Simulation summary

## surface-fluorinated (-111)-oriented monoclinic HfO2 (fluorine areal density 18.3 nm⁻²), surface Hf atom (bonded to 4 F and O, and to O and C of the adsorbate; 0.2 Å below the adsorbate-free surface's top heavy atom) beside intact adsorbed AlMe2(OiPr), 0.76 nm⁻² coverage
HSE06 ΔSCF on r2SCAN+rVV10 geometries results
remark: its lab check passed, but had no case like this; the surface is metastable, as it has a lower form; a bond of the surface opens; less sure, as electrons probably drifted into a level that the hole pulls down; less sure for a transition metal in a compound
core-level Hf 4f7/2 binding-energy shift (relative to the substrate's own line): 1.25 eV

## RuO4 adsorbed on the clean GaN(10-10) surface, molecular adsorption, coverage 1.01 nm⁻²
r2SCAN+rVV10 results
remark: the gap nearly closes, so it's sensitive to the cell and method; at best metastable, as a reacted form is lower in r2SCAN+rVV10
deformation energy of the surface: 0.73 eV
deformation energy of the adsorbate: 2.59 eV
interaction energy of the deformed adsorbate and surface: -5.58 eV
nonlocal dispersion term of the adsorption energy: -0.38 eV
zero-point energy change on adsorption: 0.02 eV
highest harmonic wavenumber of the adsorbate: 951 cm-1

## cubic SrTiO3 (Pm-3m, #221), interstitial Mn atom (Mn(i))
r2SCAN with HSE06 band edges results
remark: not converged with the cell's size; a lower state may be missing; a charge may not be stable; less sure for a partly filled d or f shell; the carriers may be the host's own; the host's gap is unsure
transition level above valence band (+5/+4): 0.29 eV
transition level below conduction band (+5/+4): 3.04 eV

## the reaction AlH(CH3)2* → AlH(CH3)* + CH3* on Al/Co-terminated CoAl(110) precovered with 6.6 Cl per nm², 0.91 nm² cell
r2SCAN+rVV10//rev-vdW-DF2 results
remark: this method puts whole depositions too far uphill; a bond is so stretched that an adsorbate may be little more than its pieces; an adsorbed state may be short-lived; the slab's lower magnetic state isn't used
reaction energy (each species adsorbed separately): -0.29 eV

## an antiparallel bilayer of GaSe-type AlSe on GaSe in AbbA CbbC stacking, sites lettered from the bottom, anions in capitals, strained to a common lattice
optB86b-vdW results
remark: not checked against measurements; sensitive to the choice of valence shells
energy relative to AbbA BaaB stacking: -0.99 meV per unit cell
interlayer spacing between the facing atomic planes: 3.230 Å

## indium phosphide (InP), As dopant on an In site (As(In)), q = +1, 1 unpaired spin, defect density 1e20 cm⁻³, without phonon-carrier scattering
HSE06 (partly with r2SCAN force constants) + T-matrix and Boltzmann transport results
remark: the same calculation in r2SCAN missed its lab check on dopants that give free carriers; leaves out scattering by the defect's spin or reorientation; from a small supercell, whose images affect the defect strongly
lattice thermal conductivity at 300 K (with only the defect's mass change): 53.8 W/(m K)

## the gas-phase ligand exchange ScH2Cl + SiH4 → ScH3 + SiH3Cl
ωB97X-D3(BJ) results
reaction entropy at 298 K and 1 bar: -0.9 J/(mol K)
zero-point contribution to the reaction enthalpy: -4.6 kJ/mol

## α-quartz GeO2, F-F pair (F(O)–F(O)), charge -1, spin 1/2, about C1 symmetry, nucleus: F with 1 Ge at 1.73 Å, part of the defect, 2.58 Å from the atom with the most spin
HSE06 results
remark: this charge is never the stable one
net spin on the atom (in its Voronoi cell): 0.042 electrons
net s spin on the atom (in its PAW sphere): 0.003 electrons
net p spin on the atom (in its PAW sphere): 0.012 electrons

## cubic diamond (C), substitutional Ni (Ni(C)), 1E20 defects/cc, defect charge +2, free-carrier scattering off
PBEsol (partly with r2SCAN force constants) + T-matrix and Boltzmann transport results
remark: the same calculation in r2SCAN missed its lab check on dopants that give free carriers; from a small supercell, whose images affect the defect strongly
mean phonon-defect scattering rate from the mass change alone (4 THz): 0.88 ns⁻¹
mean phonon-defect scattering rate from the mass change alone (6 THz): 6.8 ns⁻¹
mean phonon-defect scattering rate from the mass change alone (8 THz): 48 ns⁻¹
mean phonon-defect scattering rate from the mass change alone (12 THz): 310 ns⁻¹
mean phonon-defect scattering rate from the mass change alone (16 THz): 81 ns⁻¹
mean phonon-defect scattering rate from the mass change alone (24 THz): 77 ns⁻¹

## α-cristobalite SiO2(101) surface with 4.9 OCH3 groups per nm², O atom (in OH; bonded to H, and to C of the surface; accepting an H bond from O, donating an H bond to O) of reacted H2O (split into CH4O (with CH3 from the slab, with no bond to the surface) and H (on O)), 0.61 nm⁻² coverage
r2SCAN on r2SCAN+rVV10 geometries results
remark: other products may be lower
Bader charge of O (ground state): -1.19 e
Bader charge of O (with the core hole, counting its charge): -0.71 e
adsorbate's gain of Bader electrons with the core hole (which overstates the charge transfer): 0.35

## diamond cubic Si (Fd-3m), Pt on Si's site next to Se on Si's site, in its lowest form at each charge
HSE06 results
change in formation energy at a hydrostatic volume change of -1.5% (charge +1, Fermi level at the valence band top): 22 meV
change in formation energy at a hydrostatic volume change of +1.5% (charge +1, Fermi level at the valence band top): -23 meV
change in formation energy at -2% biaxial strain in the (001) plane in the most favourable orientation (charge +1, Fermi level at the valence band top): -6 meV
change in formation energy at +2% biaxial strain in the (001) plane in the most favourable orientation (charge +1, Fermi level at the valence band top): -7 meV
change in formation energy at -1% strain under uniaxial stress along [110] in the most favourable orientation (charge +1, Fermi level at the valence band top): -17 meV
change in formation energy at +1% strain under uniaxial stress along [110] in the most favourable orientation (charge +1, Fermi level at the valence band top): -23 meV

## reaction iPr-dad* → CH3CH(CH3)NCHCHNC(CH3)CH3* + H* on Ni/Si-terminated NiSi(010) (axes b < a < c), iPr-dad: 1,4-diisopropyl-1,4-diazabutadiene
RPBE//rev-vdW-DF2 results
remark: may include a sideways shift of the top layer, which this method favours
activation barrier from the adsorbed reactant: 0.98 eV
energy of the transition state relative to the gas-phase reactant: -0.29 eV

## hexagonal vanadium aluminum carbide (V2AlC) (P6_3/mmc, #194), Pt diffusion by exchange with a vacancy, substituting for Al, as a complex with a vacant Al site
optB86b-vdW on r2SCAN geometries results
remark: not checked against measurements; activation energies built on it missed their lab check
migration barrier (within the (001) plane): 0.92 eV
top of the highest hop in which the guest moves (above the lowest guest-vacancy pair): 0.92 eV

## gaseous Mo(acac)3, name: tris(acetylacetonato)molybdenum
ωB97M-V//ωB97X-D3(BJ) results
change in the cation's energy on relaxing from the neutral's geometry: -0.68 eV

## reaction Ti(N(CH3)2)2Cl2* + SiH3* → Ti(N(CH3)2)2Cl* + SiH3Cl* on Si-terminated C49-TiSi2(021) (axes a < c < b)
rev-vdW-DF2 results
remark: this method missed its lab check
activation barrier from the separately adsorbed reactants: 1.06 eV

## hexagonal niobium nitride (NbN) (P-6m2, #187), interstitial Cd (Cd(i)) diffusion
RPBE on r2SCAN geometries results
remark: not checked against measurements; a lower, disordered structure isn't counted
migration barrier (within the (001) plane): 2.11 eV
migration barrier (in all three dimensions): 2.65 eV
solution energy at the highest saddle (against bulk Cd): 15.43 eV
energy of the true interstitial above the lowest form, where it takes a host atom's site: 1.24 eV
migration barrier as a true interstitial, never resting on a host atom's site: 1.41 eV